Calculated properties

vdW-DF2 predicts that the yttrium nitride Y4N3 in I4/mmm has a density of states within about 0.2 eV of the Fermi level of 0.355 states/eV per atom.
r2SCAN gives the zinc telluride ZnTe in F-43m (biaxial ε∥ = +0.75%, (111) plane) a lattice constant a of 6.135 Å, a density of 5.553 g/cm³, a mean distance to the nearest neighbour of 2.649 Å, a shortest distance from Te to its first shell of neighbours of 2.649 Å, a longest distance from Te to its first shell of neighbours of 2.659 Å and a strain normal to the (111) plane of -0.413 %. Measurements on unstrained ZnTe (F-43m) find a = 6.104 Å (300 K) and a density of 5.636 g/cm³ (300 K).